First-principles data

TlGeGaF₆ [P3, No. 143], same cell size and shape as TlSnGaF₆ by DFT-PBEsol → average nearest-neighbor distance ⟨dNN⟩ 2.014 angstrom, average nearest-neighbor distance at the 3-coordinate Ge site 2.070 angstrom
ordered Cd₀.₂Mg₀.₈S₀.₈Se₀.₂ [I4̄m2, No. 119], -4.5% biaxial (110) strain at constant perpendicular cell length by DFT-r2SCAN → average nearest-neighbor distance ⟨dNN⟩ 2.402 angstrom, minimum distance from S to its nearest neighbors 2.378 angstrom, maximum first-shell S–neighbour separation r_max 2.473 angstrom
Mg2PbGeN4 [Pmn21], on the lattice of Mg2SnGeN4 by DFT-r2SCAN → average nearest-neighbor distance ⟨dNN⟩ 1.932 angstrom, average nearest-neighbor distance at the 4-coordinate Pb site 2.167 angstrom
Ti4Se5Te3 [P3m1], on the lattice of Mo4Se5Te3 by r2SCAN+rVV10 → average nearest-neighbor distance ⟨dNN⟩ 2.601 angstrom, average nearest-neighbor distance at the 6-coordinate Ti site 2.614 angstrom
Ba₃HfZr₂O₉ [P3̄m1, No. 164], sheared by +3.38% between the [0001] and [112̄0] axes by DFT-HSE06 → average nearest-neighbor distance ⟨dNN⟩ 2.251 angstrom, minimum distance from O to its nearest neighbors 2.061 angstrom, maximum first-shell O–neighbour separation r_max 2.127 angstrom
ordered Mg₀.₅Hg₀.₅SnAs₁.₅P₀.₅ [P1, No. 1], +2.25% biaxial (001) strain at constant perpendicular cell length by DFT-r2SCAN → average nearest-neighbor distance ⟨dNN⟩ 2.606 angstrom, minimum distance from Mg to its nearest neighbors 2.591 angstrom, maximum first-shell Mg–neighbour separation r_max 2.676 angstrom
CsCl-type RuSi, sheared by +3.38% between the [110] and [001] axes by DFT-r2SCAN → average nearest-neighbor distance ⟨dNN⟩ 2.483 angstrom, minimum distance from Ru to its nearest neighbors 2.483 angstrom, maximum first-shell Ru–neighbour separation r_max 2.563 angstrom
PtNi₂Co₃ [P4/mmm, No. 123], same cell size and shape as PtNi₂Al₃ by DFT-r2SCAN → average nearest-neighbor distance ⟨dNN⟩ 2.510 angstrom, average Co-site bond length (first coordination sphere) 2.678 angstrom
ZrNi₂P₂ [I4/mmm, No. 139], +1% biaxial (100) strain at constant perpendicular cell length by DFT-r2SCAN → average nearest-neighbor distance ⟨dNN⟩ 2.358 angstrom, minimum distance from Ni to its nearest neighbors 2.232 angstrom, maximum first-shell Ni–neighbour separation r_max 2.243 angstrom
Sc2Zn [I4/mmm], on the lattice of Hf2Zn by DFT-r2SCAN → average nearest-neighbor distance ⟨dNN⟩ 2.815 angstrom, average nearest-neighbor distance at the 12-coordinate Sc site 3.102 angstrom
RbZn₄P₃ [R3̄m, No. 166], same cell size and shape as KZn₄P₃ by DFT-PBEsol → average nearest-neighbor distance ⟨dNN⟩ 2.466 angstrom, average nearest-neighbor distance at the 18-coordinate Rb site 3.632 angstrom
YPdZnGe2 [I-4m2], on the lattice of YPdZnSi2 by DFT-r2SCAN → average nearest-neighbor distance ⟨dNN⟩ 2.540 angstrom, average nearest-neighbor distance at the 5-coordinate Ge site 2.439 angstrom
NiAl₄ [R3̄m, No. 166], same cell size and shape as AgAl₄ by DFT-r2SCAN → average nearest-neighbor distance ⟨dNN⟩ 2.657 angstrom, average nearest-neighbor distance at the 12-coordinate Ni site 2.693 angstrom
BaCoCu2O4 [P4/mmm], on the lattice of SrCoCu2O4 by DFT-PBEsol → average nearest-neighbor distance ⟨dNN⟩ 1.952 angstrom, average nearest-neighbor distance at the 8-coordinate Ba site 2.685 angstrom
Cu₂HgSiS₄ [I4̄2m, No. 121], same cell size and shape as Cu₂HgGeS₄ by DFT-r2SCAN → average nearest-neighbor distance ⟨dNN⟩ 2.261 angstrom, average nearest-neighbor distance at the 4-coordinate Si site 2.165 angstrom
Cs3Au2I [Immm], -3% uniaxial strain along [001], other dimensions held by DFT-HSE06 → average nearest-neighbor distance ⟨dNN⟩ 3.702 angstrom, minimum distance from Cs to its nearest neighbors 3.672 angstrom, maximum first-shell Cs–neighbour separation r_max 3.823 angstrom
GaHCl [I4/mmm, No. 139] by DFT-r2SCAN (remark: doubtful: two programs disagree under PBEsol) → average nearest-neighbor distance ⟨dNN⟩ 1.961 angstrom, c-axis length 17.52 angstrom
NbRh [P4/mmm, No. 123], sheared by +2.4% between the [100] and [001] axes by DFT-r2SCAN → average nearest-neighbor distance ⟨dNN⟩ 2.763 angstrom, minimum distance from Rh to its nearest neighbors 2.763 angstrom, maximum first-shell Rh–neighbour separation r_max 2.850 angstrom
ordered Si₀.₅Ge₀.₅ [R3̄m, No. 166], +3% biaxial (112̄0) strain at constant perpendicular cell length by DFT-r2SCAN → average nearest-neighbor distance ⟨dNN⟩ 2.439 angstrom, minimum distance from Ge to its nearest neighbors 2.458 angstrom, maximum first-shell Ge–neighbour separation r_max 2.516 angstrom
high-pressure clinoenstatite (MgSiO₃), -2.25% biaxial (001) strain at constant perpendicular cell length by DFT-HSE06 → average nearest-neighbor distance ⟨dNN⟩ 1.686 angstrom, minimum distance from O to its nearest neighbors 1.577 angstrom, maximum first-shell O–neighbour separation r_max 1.672 angstrom
BaPbTe₂ [R3̄m, No. 166], same cell size and shape as BaCaTe₂ by DFT-r2SCAN → average nearest-neighbor distance ⟨dNN⟩ 3.325 angstrom, average nearest-neighbor distance at the 6-coordinate Pb site 3.285 angstrom
Zr₆CB₅ [P4/mmm, No. 123], same cell size and shape as Zr₆CN₅ by DFT-r2SCAN → average nearest-neighbor distance ⟨dNN⟩ 2.282 angstrom, average nearest-neighbor distance at the 6-coordinate B site 2.309 angstrom
In₃AlN₃Sb [P3m1, No. 156], same cell size and shape as In₃AlN₃As by DFT-r2SCAN → average nearest-neighbor distance ⟨dNN⟩ 2.108 angstrom, average nearest-neighbor distance at the 4-coordinate Sb site 2.583 angstrom
AgCuF₆ [P312, No. 149], sheared by +3.6% between the [112̄0] and [11̄00] axes by DFT-HSE06 (remark: doubtful: two programs disagree under PBEsol) → average nearest-neighbor distance ⟨dNN⟩ 1.905 angstrom, minimum distance from F to its nearest neighbors 1.882 angstrom, maximum first-shell F–neighbour separation r_max 2.068 angstrom